Calculated properties

## low-density amorphous InGaZnO4 (5.24 g/cm³), Zn atom (neighbours O at 1.99, 2.00 and 2.03 Å; H at 1.73 Å; nearest metal Zn at 2.73 Å; 1.73 Å from the defect) at an O vacancy holding one H (charge +1; as H on metal; the missing O was bonded to 1 In, 1 Ga and 1 Zn; nearest metals In at 2.1 Å, Zn at 2.4 Å, Ga at 3.3 Å, In at 3.5 Å and Zn at 3.7 Å)
HSE06 on r2SCAN geometries results
remark: such values missed their lab check; a learned potential made the glass; includes a lasting rearrangement of the glass
quadrupole coupling C_Q of ⁶⁷Zn: 14.4 MHz
field-gradient asymmetry η: 0.89